DFT results

r2SCAN run on magnesium rhodium hydride (Mg2RhH6) [I4/m] finished: magnetic moment = 0.00 μB/atom
r2SCAN run on Er3Tl intermetallic [Pm-3m] (remark: 4f moments left out) finished: magnetic moment = 0.40 μB/atom
r2SCAN run on Ca3Sb5AsO18 [P321] finished: magnetic moment = 0.00 μB/atom
r2SCAN run on lithium rhenium oxide (LiReO4) [P2/c] finished: magnetic moment = 0.00 μB/atom
r2SCAN run on Mg2TaN3 [Cc] finished: magnetic moment = 0.00 μB/atom
r2SCAN run on tungsten manganese phosphide (WMnP) [Pnma] finished: magnetic moment = 0.00 μB/atom
r2SCAN run on Lu3Sc2Ga3O12 garnet finished: magnetic moment = 0.00 μB/atom
r2SCAN+rVV10 run on SbOCl [C2/m] finished: magnetic moment = 0.00 μB/atom